Calculated properties

Th3In5 (Cmcm), (111) surface, ending in Th over Th and 3 In by r²SCAN => azimuthally averaged tensile surface stress 1.1 N/m